Crystal; Symmetry; System; Theory; Remark; Result
Zn2SiO4; I-42d; (110) surface; band alignment (HSE06, as a correction to r2SCAN+rVV10); about 1.3 eV more on a face of like energy; "minimum band offset relative to CdTe (HSE06) -0.09 eV; HSE06 conduction band offset relative to CdTe for the most stable surface -0.09 eV"
BaB2Se6; No. 64; (001) surface; band alignment (HSE06, as a correction to r2SCAN+rVV10); -; "minimum band offset relative to CdTe (HSE06) 0.26 eV; hybrid-functional (HSE06) hole barrier ΔE_v from CdTe for the most stable surface 0.26 eV; HSE06 conduction band offset relative to CdTe for the most stable surface 0.79 eV"